Calculated properties

| compound | symmetry | theory | result |
|---|---|---|---|
| NaTlCa2Cl6 | R3, No. 146 | r2SCAN+rVV10 | basal-plane hole effective mass 4.9 m0; effective hole mass along the crystallographic c axis 2.6 m0 |
| C12H11FeNO5S | P-1 | r2SCAN+rVV10 | hole mass 17° off [1−10] 12 m0; hole mass 12° off [11−1] 38 m0 |
| TlHg2UI6 | R-3 | r2SCAN+U | basal-plane hole effective mass 4.2 m0; effective hole mass along the crystallographic c axis 6.0 m0 |
| CdMnSe2 | P3m1, No. 156 | r2SCAN+rVV10 | basal-plane hole effective mass 2.5 m0; effective hole mass along the crystallographic c axis 1.1 m0 |
| RbZnInBr4 | P21/m | r2SCAN+rVV10 | hole effective mass along the b axis 1.1 m0; mh at 4° to the (001) plane normal 1.4 m0; mh at 4° to [100] 3.5 m0 |
| Y4Bi2S9 | P-3c1, No. 165 | r2SCAN+rVV10 | basal-plane hole effective mass 0.83 m0; effective hole mass along the crystallographic c axis 0.64 m0 |
| Nd4GeO8 | Pnma | r²SCAN | effective hole mass along the crystallographic c axis 0.85 m0; hole effective mass along the b axis 7.6 m0 |
| Rb2GeO2S | P-1, No. 2 | r²SCAN | hole effective mass at 6° from the c axis 3.9 m0; hole mass 3° off [1−10] 11 m0; hole mass 15° off [11−1] 40 m0 |
| BaCoCl4 | I41/amd, No. 141 | r2SCAN+U+rVV10 | basal-plane hole effective mass 30 m0; effective hole mass along the crystallographic c axis 7.6 m0 |
| CsSbSe2 | P21/c, No. 14 | r2SCAN+rVV10 | mh at 6° to the (001) plane normal 0.89 m0; hole effective mass along the b axis 1.2 m0; mh at 6° to [100] 2.4 m0 |
| RbNaThBr6 | P-31c, No. 163 | r2SCAN+rVV10 | basal-plane hole effective mass 18 m0; effective hole mass along the crystallographic c axis 8.1 m0 |
| NaLiOsCl6 | P-31c, No. 163 | r²SCAN | basal-plane hole effective mass 12 m0; effective hole mass along the crystallographic c axis 11 m0 |
| NiP4O11 | P-1 | r2SCAN+U | mh at 14° to the (001) plane normal 2.2 m0; hole mass 11° off [1−10] 4.3 m0 |
| LaAuOTe | Cmme, No. 67 | r²SCAN | hole effective mass along a 0.22 m0; hole effective mass along the b axis 0.33 m0; effective hole mass along the crystallographic c axis 1.8 m0 |
| RbLiMgPo2 | I-4m2, No. 119 | r2SCAN+rVV10 | basal-plane hole effective mass 1.7 m0; effective hole mass along the crystallographic c axis 0.33 m0 |
| KPdPS4 | P42/mnm, No. 136 | r2SCAN+rVV10 | basal-plane hole effective mass 2.7 m0; effective hole mass along the crystallographic c axis 18 m0 |
| AgRuO4 | P-1, No. 2 | r²SCAN | hole mass 18° off [1−10] 0.68 m0; hole mass 7° off [101] 2.5 m0; hole mass 12° off [11−1] 10 m0 |
| BaSrTiO4 | I4mm, No. 107 | r²SCAN | basal-plane hole effective mass 2.5 m0; effective hole mass along the crystallographic c axis 1.6 m0 |
| CeVI6 | P-31m, No. 162 | r2SCAN+U+rVV10 | basal-plane hole effective mass 4.7 m0; effective hole mass along the crystallographic c axis 5.6 m0 |
| BiMoO4Cl | C2/m | r²SCAN | hole effective mass at 14° from the a* axis 2.5 m0; hole effective mass along the b axis 3.4 m0; hole effective mass at 14° from the c axis 6.4 m0 |
| NaAgPbCl4 | Imma, No. 74 | r2SCAN+rVV10 | effective hole mass along the crystallographic c axis 2.0 m0; hole effective mass along the b axis 3.9 m0; hole effective mass along a 5.8 m0 |
| C3H4N4O | P21/c | r2SCAN+rVV10 | mh at 11° to [100] 3.6 m0; mh at 11° to the (001) plane normal 8.5 m0; hole effective mass along the b axis 32 m0 |
| Ag3Cr(NH3)6(CN)6·2H2O | P-1, No. 2 | r2SCAN+rVV10 | hole effective mass at 18° from the a* axis 4.6 m0; effective hole mass along a direction 18 degrees from the crystallographic b axis 14 m0; hole effective mass at 2° from the c axis 42 m0 |
| LiTlPuBr6 | P-31c, No. 163 | r2SCAN+rVV10 | basal-plane hole effective mass 1.1 m0; effective hole mass along the crystallographic c axis 0.84 m0 |